[r²SCAN+rVV10] SiH4 on H-terminated Si(110), all top-layer Si dangling bonds capped by H, molecular adsorption, coverage 0.80 nm⁻²: net QTAIM charge of the adsorbate = 0.00 e, vacuum level shift upon adsorption = 0.00 eV
[r²SCAN+rVV10] trisilylamine adsorbed on dried amorphous SiO2, with strained, exposed Si and 1.4 free OH per nm², molecular adsorption, coverage 0.69 nm⁻² (remark: one small patch, and a learned potential made the glass; the surface is metastable, as it has a lower form; at best metastable, as a reacted form is lower in r2SCAN+rVV10): net QTAIM charge of the adsorbate = 0.06 e, vacuum level shift upon adsorption = -0.69 eV
[rev-vdW-DF2] adsorbed O atom on Ir(111) in the presence of preadsorbed ethylcyclopentadienyl (1.2 nm⁻²), slab cell with a surface area of 1.61 nm²: net atoms-in-molecules (AIM) charge of the adsorbate = -0.78 e, Δφ on adsorption = 0.04 eV, harmonic ν_max of the adsorbate = 489 cm⁻¹
[rev-vdW-DF2] MoO adsorbed on Mo(321): net atoms-in-molecules (AIM) charge of the adsorbate = -0.81 e, ΔΦ_ads at an area of 1.11 nm² per adsorbate = 0.05 eV, harmonic ν_max of the adsorbate = 495 cm⁻¹
[r²SCAN+rVV10] HfCl4 adsorbed on a clean amorphous Al2O3 surface, molecular adsorption, coverage 0.90 nm⁻² (remark: one small patch, and a learned potential made the glass; at best metastable, as a reacted form is lower in r2SCAN+rVV10): net QTAIM charge of the adsorbate = -0.22 e, vacuum level shift upon adsorption = 0.57 eV
[rev-vdW-DF2] cyclo[SiSiSi] surface species on rhodium (211) (remark: an adsorbate's atoms are at most weakly bonded to each other; some starts fell apart, so it may be short-lived): net atoms-in-molecules (AIM) charge of the adsorbate = 1.70 e, ΔΦ_ads at an area of 1.07 nm² per adsorbate = -0.11 eV, harmonic ν_max of the adsorbate = 327 cm⁻¹
[rev-vdW-DF2] Ru(acac)2(CO) adsorbed on Ru(10-11), acac: acetylacetonate (remark: some starts fell apart, so it may be short-lived): net atoms-in-molecules (AIM) charge of the adsorbate = -1.58 e, ΔΦ_ads at an area of 1.59 nm² per adsorbate = -0.93 eV, harmonic ν_max of the adsorbate = 3046 cm⁻¹
[r²SCAN+rVV10] HI on clean Cu(111), molecular adsorption, coverage 1.14 nm⁻² (remark: at best metastable, as a reacted form is lower in r2SCAN+rVV10): net QTAIM charge of the adsorbate = 0.09 e, ΔΦ = -0.69 eV
[rev-vdW-DF2] Ti(cyclo[CCHCHCHCH]) adsorbed on Si-terminated C54-TiSi2(111) precovered with 8.8 Si per nm², slab cell with a surface area of 1.36 nm²: net atoms-in-molecules (AIM) charge of the adsorbate = 0.15 e, Δφ on adsorption = -0.40 eV, harmonic ν_max of the adsorbate = 3149 cm⁻¹
[r²SCAN+rVV10] HfCp(NMe2)3 adsorbed on hydroxylated monoclinic HfO2(-111), with 2.3 terminal OH and 2.3 bridging OH per nm², coverage 0.76 per nm², intact: net QTAIM charge of the adsorbate = 0.10 e, vacuum level shift upon adsorption = -1.03 eV